Simulation summary

rev-vdW-DF2 on r2SCAN+rVV10 geometries gives the reaction Ge-O + HF → Ge-F + H-O of one molecule with one Ge-O bond in glassy GeO<sub>2</sub> (single site chosen for a low-energy product: bond length 1.77 Å, Ge under attack with 4 O neighbors, departing O with 2 Ge neighbors and a bond angle of 114°) (remark: barely checked against measurements; a learned potential made the glass; probably about 0.2 eV too low, to judge by coupled cluster on molecules) a transition-state energy relative to the gas-phase molecule and pristine glass of 0.18 eV and an E<sub>a</sub> (from the molecule's lowest state next to the bond) of 0.51 eV.
harmonic transition-state theory on RPBE//rev-vdW-DF2 predicts that CHC(O)O(ads) → CO<sub>2</sub>(ads) + CH(ads) on Rh(111) has a decadic logarithm of the forward rate coefficient in s⁻¹ at 200 °C of 8.6, a decadic logarithm of the forward rate coefficient in s⁻¹ at 300 °C of 9.4, a decadic logarithm of the forward rate coefficient in s⁻¹ at 400 °C of 9.9 and a 300 °C reverse rate constant per site at unit coverages, log10(k/s⁻¹) of -1.9.
DFT-LDA gives wurtzite AlN with Mg on 16.7% of the cation sites and Hf on 16.7% of the cation sites ((0001) film at -3% biaxial strain, one quasi-random Al32Mg8Hf8N48 cell, single domain) (remark: not checked against measurements) an elastic constant C<sub>11</sub> of 333 GPa, an elastic constant C<sub>12</sub> of 165 GPa, an elastic constant C<sub>13</sub> of 129 GPa, an elastic constant C<sub>33</sub> of 299 GPa and an elastic constant C<sub>44</sub> of 75 GPa.
ωB97X-D3(BJ) predicts that gaseous MgMe2⁻ (doublet, anion of: dimethylmagnesium) (remark: the ion is at best metastable) has a zero-point vibrational energy (ZPVE) of 1.815 eV.
scalar-relativistic PBE0 gives the Rb–Sb pair (neutral atoms, isolated) (lowest-energy electronic solution found, head-on encounter, energy as E<sub>CM</sub>) (remark: not checked against measurements) a minimum approach distance at an energy of 1000 eV of 0.691 angstrom and a minimum approach distance at an energy of 3000 eV of 0.4848 angstrom.
DFT (PBEsol) gives K2Au3 (space group Immm) (r2SCAN structure, axes a < b < c) a ⟨v<sub>F</sub>⟩ of 9.63 ×10⁵ m/s.
r2SCAN-D4//ωB97X-D3(BJ) predicts that H atom elimination from NH<sub>2</sub>Cl upon gas-phase electron capture to leave the NHCl⁻ anion (remark: not checked against measurements) has a minimum energy thermochemically required for the reaction at 0 K of 2.59 eV.
HSE06 hybrid DFT gives a hydrogen–vacancy defect pair (H<sub>i</sub>–V<sub>Zn</sub>) in GaInO<sub>4</sub>Zn (space group P2/m) (Ga and Zn ordered in rows, charge 0, spin 1/2, about C1 symmetry, nucleus: Zn with 4 O at 1.97 to 2.00 Å, 2.0 Å from the atom with the most spin) (remark: this charge is never the stable one; the isotropic part lacks core polarization) a ⁶⁷Zn HFC tensor eigenvalue of least magnitude of -15.1 MHz, a principal component of A(⁶⁷Zn) with the second-largest absolute value of -15.3 MHz and a principal component of A(⁶⁷Zn) with the largest absolute value of -18.0 MHz.
r2SCAN-D4//ωB97X-D3(BJ) predicts that gaseous Si5H12 (name: neopentasilane) (remark: not checked against measurements) has an adiabatic electron affinity (EA_a) of 0.38 eV and a vertical photodetachment energy of the anion of 1.54 eV.
r2SCAN+rVV10 on r2SCAN geometries gives an extra In atom in organosilicate glass (SiCOH) with one methyl group to three Si (mean over cells' lowest sites) (remark: not checked against measurements; the glass is a bond-switching model; inside a band) a (2+/+) charge transition level above the VBM of -0.27 eV.
r2SCAN with half a core hole predicts that an O atom (neighbours Ga at 1.89 Å (which has 5 O), Zn at 1.98 Å (4 O), In at 2.11 Å (6 O), Zn at 2.48 Å (6 O)) in In-Ga-Zn oxide (amorphous, 1:3:6 metal atomic ratio) (undefected host, quenched structure no. 4, broadening width 1 eV, energies corrected to reproduce the experimental peak in ZnO) (remark: such values missed their lab check; a learned potential made the glass) has an O K-edge absorption onset at a cross section of 0.25 Mb of 532.36 eV, a center of mass of the O K-edge XAS spectrum between 528 and 548 eV of 538.72 eV, an E<sub>peak</sub> (O K-edge XAS, peak 1 of 3) of 534.6 eV, an energy position of oxygen K-edge XANES peak 2 of 3 of 537.1 eV and an E<sub>peak</sub> (O K-edge absorption, peak 3 of 3) of 540.5 eV.
binary-encounter-Bethe (BEB) theory on Hartree-Fock orbitals with an ωB97M-V threshold predicts that gaseous NiCl(OH) (name: chloro(hydroxo)nickel) (remark: not checked against measurements; Hartree-Fock's electronic state may differ from DFT's) has a Maxwellian-averaged ionization rate coefficient at an electron temperature of 2 eV of 1.4e-16 m³/s, a Maxwellian-averaged ionization rate coefficient at an electron temperature of 3 eV of 1.3e-15 m³/s, a Maxwellian-averaged ionization rate coefficient at an electron temperature of 5 eV of 9.1e-15 m³/s and a Maxwellian-averaged ionization rate coefficient at an electron temperature of 10 eV of 5e-14 m³/s.
r2SCAN+rVV10 gives single In atom on freestanding 1T-SnS<sub>2</sub> monolayer with one S vacancy in the top S layer (remark: not checked against measurements) a top-to-bottom penetration barrier (E<sub>b</sub>) from the as-landed adsorbed state of 1.92 eV, a penetration barrier from below, relative to the landing site of 2.14 eV and an energy barrier for passing through the monolayer from its lowest-energy site of 2.18 eV.
r2SCAN meta-GGA predicts that Y-doped polar orthorhombic ZrO<sub>2</sub> (Pca2₁) with Y on 6.25% of cation sites and charge-compensating vacancies on 1.56% of O sites ((001)-oriented film at -1% biaxial strain, single Zr<sub>30</sub>Y<sub>2</sub>O<sub>63</sub> special quasirandom structure) (remark: not checked against measurements) has a mean static k value at fixed strain of 25.1, a through-thickness static dielectric constant at fixed strain of 28.5, an orientationally averaged ε<sub>∞</sub> of 4.95, a static relative permittivity ε<sub>r</sub> along the long axis a at constant strain of 21.0, a clamped static relative permittivity along b of 25.8 and a static dielectric constant parallel to the polarization axis c at constant strain of 28.5.
LAK on r2SCAN geometries predicts that an O atom (bonded to 2 In and 2 Zn; 3.85 Å from the defect) at interstitial H (charge +1; as a hydroxyl; nearest metals Zn at 2.4 Å, In at 2.7 Å, Ga at 2.8 Å, In at 2.8 Å and Zn at 3.0 Å) in In-Ga-Zn oxide (amorphous, 5:1:3 metal atomic ratio) (remark: such values missed their lab check; a learned potential made the glass) has an electric quadrupole coupling constant C_Q of the O-17 nucleus of 1.79 MHz.
rev-vdW-DF2//r2SCAN+rVV10 predicts that the etch step (*Si)2(*SiH)SiH + H(g) → (*Si)(*SiH)SiH2 + *Si (H• breaking the Si-Si back bond; doped with P; P in place of a subsurface Si, two bonds from the site) on (2×1)-reconstructed Si(100) surface with each dimer atom capped by a single H (1.18 nm² surface cell) (remark: not checked against measurements; a state is metallic, and so sensitive to the k-mesh; for very heavy doping, and the dopant's effect is uncertain by about 0.1 eV) has an E(product) − E(separated reactants) of -1.94 eV.
LAK gives a vacancy on an N site in a stack of m-HfO<sub>2</sub>(001) with TiN(111) electrodes on both sides (6-fold Ti-coordinated site in the electrode, 1.1 Å from interface 1, 6.3×10¹³ cm⁻²) (remark: one site in one model; only its sign was checked against measurements) a ΔΦ<sub>B</sub>,n (> 0 when the effective work function increases) of 0.02 eV.
r2SCAN ΔSCF gives an O atom (neighbours In at 2.02 Å (which has 5 O), In at 2.15 Å (6 O), In at 2.17 Å (5 O)) in non-crystalline In<sub>2</sub>O<sub>3</sub> (pristine, quenched model 2) (remark: not checked against measurements; a learned potential made the glass) an O 1s binding energy relative to the average for oxygen in the defect-free film of -0.11 eV.
transition-state theory on HSE06-D3(BJ)//r2SCAN+rVV10 gives the reaction N-H* + MoO2Cl2 → N-MoO2Cl* + HCl at a full inhibitor layer of butylamine (bound by BuNH2 → C4H11N*; 1.7 per nm²), less one molecule per cell, on non-crystalline Si<sub>3</sub>N<sub>4</sub> with 4.3 surface NH<sub>2</sub> and 4.3 surface NH per square nanometer (1.16 nm² supercell, gas pressure 10 Pa) (remark: not checked against measurements; from a constrained structure, not a true saddle; its edge-sharing tetrahedra may be unusually reactive; one patch of a glass that a learned potential made; the products lie above the transition state; the slab has a lower form; with estimated vibrations) an Arrhenius parameter E<sub>a</sub> for the rate constant from the adsorbed state at 400 °C of 0.53 eV, a log10(k/s⁻¹) from the adsorbed state at 400 °C of 9.2 and a log10 of the reaction probability per impingement at T = 400 °C of 0.0.
rev-vdW-DF2 gives formation of cyclo[CH(SiCl<sub>2</sub>)CHCHCHCH]* and Cl* from cyclo[CH(SiCl<sub>3</sub>)CHCHCHCH]* on the NiSi(111) facet with Ni/Si termination (remark: this method missed its lab check) an intrinsic activation energy of the surface step, from the adsorbed reactant of 1.09 eV and a transition-state energy relative to the gas-phase reactant of -0.85 eV.
HISS predicts that H interstitial defect in the vicinity of the nitrided SiO<sub>2</sub>/4H-SiC{0001} polar-face interface (4.9 Å into the 4H-SiC from interface 1, the Si face, (0001), of 4H-SiC against nitrided SiO2, bonded to 1 C + 1 Si at charge +1, bonded to 2 Si at charge -1) (remark: one site in one model; a metastable level in HSE06; the same calculation in HSE06 missed its lab check) has a thermodynamic charge-state transition energy (+1/0) measured from the valence band top of 4H-SiC of 3.18 eV.
r2SCAN+rVV10 on r2SCAN geometries gives (111) cleavage through a layer of substitutional As on Cu sites in Cu (space group Fm-3m) (Γ_As = 4.52 nm⁻² (1 per 4 primitive 2D cells), cell charge q = 0, cleaved between atomic planes spaced by 2.06 Å) (remark: the same calculation in r2SCAN missed its lab check) a change in relaxed work of separation per As atom (bulk-to-surface segregation energy, negative if embrittling) of -1.27 eV and a relative change in relaxed work of separation with respect to the pure crystal of -24.6 %.
rev-vdW-DF2 predicts that the reaction SiHCl2* → SiHCl* + Cl* on Mo(110) (remark: not checked against measurements) has a reaction energy relative to isolated adsorbed species, without coadsorbate interactions of -1.09 eV.
HSE06 (relaxed in HSE06) gives a single H trapped at an O vacancy in amorphous Ga–Zn–O with an Ga:Zn cation ratio of 2:1 (24 potential electron traps sampled, Fermi level at the conduction band bottom) (remark: a learned potential made the glass; not checked against measurements) a percentage of sites favoring the +1 charge state energetically of 75 % and a percentage of sites favoring the -1 charge state energetically of 25 %.